| Formula | Space group | System | Method | Energy of formation [eV] |
|---|---|---|---|---|
| TiCoCuO4 | Imma, orthorhombic | neutral vacant O site (VO) (next to 2 Co, 1 Cu and 1 Ti), relative to the pure elements, supercell of 28 atoms | DFT-PBEsol | 3.72 |
| ZnSiN2 | P3m1 | neutral N vacancy (next to 1 Si), under -0.75% of biaxial strain in the (0001) plane (on the ordered crystal's own axes), 36-atom cell, from the pure elements | SevenNet-l3i5 (machine-learned potential) | 1.06 |